At the RPBE//rev-vdW-DF2 level, splitting of Ir(CO)$_4$* into co-products Ir(CO)$_3$* and CO* on the (111) face of iridium (remark: a ligand is bound by another atom than usual) shows an intrinsic activation energy of the surface step, from the adsorbed reactant of 0.01 eV. At the B2GP-PLYP-D3(BJ)//ωB97X-D3(BJ) level, the gas-phase dissociation OsMe4 → OsMe3 + CH3 (remark: not checked against measurements) shows a BDE(0 K) of 3.00 eV. According to r²SCAN+rVV10, WCl5 adsorbed on a full inhibitor layer of aniline (bound by aniline → C6H6N* + ½ H2; 4.5 per nm²) on clean (100)-oriented TiN surface (1.78 nm² cell) (remark: not checked against measurements; its electronic state is in doubt; the adsorbed precursor is ionized, so this holds only at about one per cell) has an adsorption energy for molecular (undissociated) adsorption, negative if favourable of -0.82 eV. According to r²SCAN+rVV10, the reaction NH2* + H* → NH* + H2(g) (elimination from an adsorbed fragment; the group's H leaves with the other site's H, and its N atom bonds to that site) at two bonded surface atoms (Ga-NH2 and N-H) on otherwise adsorbate-free GaN(10$\bar{1}$0) surface (1.32 nm² cell) has a change in zero-point energy on reaction to the separated products of -0.32 eV.